Simulation summary

Q: What does r2SCAN+rVV10 give for neutral antisite indium on the gallium sublattice (In_Ga) (site 2 of 3) in ordered In0.5Ga0.375Al0.125Sb (space group #8) (pure-element reservoirs, 32-atom supercell) (remark: doubtful: it includes the strain energy of another functional's geometry)?
A: The formation energy is -0.1 eV.

Task: estimate the PBEsol result for neutral antisite gallium on the manganese sublattice (Ga_Mn) (next to 4 Mn and 4 Rh) in Mn2RhGa (space group #216) (pure-element reservoirs, 32-atom supercell) (remark: not the ground state).
Answer: formation energy -1.3 eV

Task: estimate the HSE06 result for neutral interstitial magnesium (Mg_i) in SrMgIrO6 (space group #149) (pure-element reservoirs, 27-atom supercell) (remark: doubtful: it includes the strain energy of another functional's geometry).
Answer: formation energy -6.4 eV

Q: What does r2SCAN give for a neutral vacancy on the potassium sublattice (V_K) in KHfO3 (space group #12) (pure-element reservoirs, 40-atom supercell)?
A: The formation energy is 3.5 eV.

Q: What does r2SCAN+D3(BJ)-ATM give for a neutral vacancy on the indium sublattice (V_In) (site 6 of 6) in ordered In0.75Al0.25P0.625Sb0.375 (space group #6) (pure-element reservoirs, 32-atom supercell)?
A: The formation energy is 4.0 eV.

Q: What does HSE06 give for a neutral vacancy on the bismuth sublattice (V_Bi) in Bi2InSe4Cl (space group #12) (pure-element reservoirs, 24-atom supercell) (remark: doubtful: it includes the strain energy of another functional's geometry)?
A: The formation energy is 3.6 eV.

Task: estimate the r2SCAN result for a neutral vacancy on the fluorine sublattice (V_F) (next to 1 Al) in Ag2CoAlF7 (space group #74) (pure-element reservoirs, 44-atom supercell).
Answer: formation energy 4.3 eV

Q: What does HSE06 give for a neutral fluorine interstitial (F_i) in VNb4O12 (space group #1) (pure-element reservoirs, 34-atom supercell) (remark: doubtful: it includes the strain energy of another functional's geometry)?
A: The formation energy is -0.6 eV.

Q: What does r2SCAN give for a neutral vacancy on the sulfur sublattice (V_S) in a sheet of GeS (32-site supercell, μ_Ge at the Ge-rich limit)?
A: The formation energy is 2.1 eV.

Q: What does GAM give for a neutral vacancy on the fluorine sublattice (V_F) in K2IrF6 (space group #164) (pure-element reservoirs, 27-atom supercell) (remark: doubtful: it includes the strain energy of another functional's geometry)?
A: The formation energy is 3.5 eV.

Q: What does r2SCAN+D3(BJ) give for a neutral Cu interstitial in CdHgSeTe (space group P3m1) (48-atom cell, from the pure elements) (remark: doubtful)?
A: The formation energy is 1.1 eV.

Q: What does PET-OMat-S (machine-learned potential) give for neutral interstitial yttrium (Y_i) in Y2Cu2Ga (space group #12) (pure-element reservoirs, 35-atom supercell)?
A: The formation energy is 2.9 eV.

Task: estimate the optB88-vdW result for a neutral Mg-on-Ru antisite in Mg3Ru3Ga2B (space group P-62m) (27-atom cell, from the pure elements) (remark: doubtful: it includes the strain energy of another functional's geometry).
Answer: formation energy 0.6 eV

Q: What does PBEsol give for a neutral Pd-on-Mo antisite in MoPt6Pd (space group P4/mmm) (32-atom cell, from the pure elements) (remark: doubtful)?
A: The formation energy is 1.0 eV.

Q: What does PET-MAD-S 1.6 (machine-learned potential) give for a neutral Se vacancy in Zr5Pb3Se (space group P63/mcm) (36-atom cell, from the pure elements)?
A: The formation energy is 2.2 eV.

Task: estimate the rev-vdW-DF2 result for neutral antisite iridium on the aluminum sublattice (Ir_Al) in V6IrAl (space group #200) (pure-element reservoirs, 32-atom supercell) (remark: doubtful: it includes the strain energy of another functional's geometry).
Answer: formation energy -1.0 eV

Q: What does r2SCAN+D3(BJ)-ATM give for a neutral Al vacancy (12-fold site) in RhCu2Al4 (space group Cmmm) (42-atom cell, from the pure elements) (remark: doubtful)?
A: The formation energy is 2.1 eV.

Q: What does r2SCAN+D3(BJ) give for a neutral Zn-on-Te antisite (site 3 of 3) in Cd3Zn2Te5 (space group I-4m2) (30-atom cell, from the pure elements) (remark: doubtful: it includes the strain energy of another functional's geometry)?
A: The formation energy is 3.5 eV.

Q: What does r2SCAN+D3(BJ) give for a neutral vacancy on the antimony sublattice (V_Sb) (site 2 of 2) in La8Sb5Te (space group #82) (pure-element reservoirs, 28-atom supercell)?
A: The formation energy is 4.3 eV.

Task: estimate the LDA result for a neutral vacancy on the antimony sublattice (V_Sb) (site 2 of 6) in ordered In0.5Ga0.5Sb (space group #6) (pure-element reservoirs, 24-atom supercell) (remark: doubtful: it includes the strain energy of another functional's geometry).
Answer: formation energy 2.4 eV

Task: estimate the PBEsol result for a neutral vacancy on the sulfur sublattice (V_S) in Y8PSe4S3 (space group #166) (pure-element reservoirs, 32-atom supercell).
Answer: formation energy 4.5 eV

Q: What does optB88-vdW give for a neutral Si-on-Ge antisite (3-fold site) in Pt3Pd3Ge2Si (space group P3) (27-atom cell, from the pure elements) (remark: doubtful: it includes the strain energy of another functional's geometry)?
A: The formation energy is -0.8 eV.

Q: What does MACE-MPA-0 (machine-learned potential) give for a neutral Sr vacancy in SrCaMgPAs (space group Cmc21) (60-atom cell, from the pure elements)?
A: The formation energy is 3.3 eV.

Task: estimate the BEEF-vdW result for neutral interstitial gold (Au_i) in CaNi4Au8 (space group #12) (pure-element reservoirs, 26-atom supercell) (remark: doubtful: it includes the strain energy of another functional's geometry).
Answer: formation energy 3.2 eV

Task: estimate the HSE06 result for neutral interstitial magnesium (Mg_i) in Mg5Zn2In (space group #69) (pure-element reservoirs, 32-atom supercell) (remark: doubtful: it includes the strain energy of another functional's geometry).
Answer: formation energy 0.8 eV

Q: What does TM give for a neutral hydrogen interstitial (H_i) in PtSeTe (space group #12) (pure-element reservoirs, 36-atom supercell) (remark: doubtful: it includes the strain energy of another functional's geometry)?
A: The formation energy is 0.7 eV.

Task: estimate the r2SCAN+SOC result for a neutral vacancy on the platinum sublattice (V_Pt) in Sr6RhPt (space group #163) (pure-element reservoirs, 32-atom supercell) (remark: doubtful: it includes the strain energy of another functional's geometry).
Answer: formation energy 1.8 eV

Task: estimate the PBEsol result for a neutral vacancy on the cadmium sublattice (V_Cd) (site 3 of 4) in PbCd7S8 (space group #38) (pure-element reservoirs, 32-atom supercell).
Answer: formation energy 2.6 eV

Q: What does MACE-MPA-0 (machine-learned potential) give for neutral antisite thallium on the iodine sublattice (Tl_I) (site 1 of 2) in K2ScTlI6 (space group #146) (pure-element reservoirs, 30-atom supercell)?
A: The formation energy is 2.6 eV.

Task: estimate the PET-MAD-S 1.6 (machine-learned potential) result for a neutral Al-on-In antisite (site 2 of 6) in In3AlNP3 (space group Cm) (48-atom cell, from the pure elements).
Answer: formation energy -1.0 eV

Q: What does r2SCAN give for neutral antisite copper on the lithium sublattice (Cu_Li) in Li2Cu2TeO6 (space group #12) (pure-element reservoirs, 33-atom supercell)?
A: The formation energy is 3.5 eV.

Task: estimate the PBEsol result for neutral antisite magnesium on the copper sublattice (Mg_Cu) in MgScCu2Ga2 (space group #164) (pure-element reservoirs, 36-atom supercell).
Answer: formation energy 0.6 eV